r²SCAN+rVV10 predicts that the reaction C=C + HF → C(F)-CH of one molecule with one C=C bond in hydrogenated amorphous carbon (a-C:H, 36 at.% H, C96H54 cell) (at one 1.35 Å bond picked for a low transition state, with the attacked C bonded to 3 C, and the double bond's other C to 3 C at angles of 109° and 115° to the bond, at the transition state) (remark: the glass is a bond-switching model) has an attacked-C Bader charge of 0.01 e, a Bader charge of the double bond's other C of -0.04 e, a net Bader charge on the reacting molecule's F of -0.79 e and a q_Bader(transferred H) of 0.18 e.